GGA-PBEsol gives Ba3Sn2TiO9 (space group P4/mmm) (biaxially strained by +1.6% in the (100) plane) a total energy per atom referenced to zero strain of 6.344 meV per atom and a half-trace of the in-plane stress tensor (compression negative) of 4.818 GPa.
PET-OMat-S (machine-learned potential) gives In2GaAs3 (space group I-4m2) ((001) biaxial strain, ε∥ = +2.4%, ε⊥ = 0) a total energy per atom referenced to zero strain of 10.74 meV per atom and a half-trace of the in-plane stress tensor (compression negative) of 2.433 GPa.
PET-OMat-S (machine-learned potential) predicts that ScTaPd6 (space group P4/mmm) ([110] axis strained uniaxially by -1.5%) has a total energy per atom referenced to zero strain of 2.555 meV per atom and a uniaxial stress (+ tensile, − compressive) of -3.633 GPa.
EAM (force field) predicts that Pt2AuAg (space group P2/m) (biaxially strained by -0.75% in the (001) plane) has a total energy per atom referenced to zero strain of 1.500 meV per atom and a half-trace of the in-plane stress tensor (compression negative) of -2.076 GPa.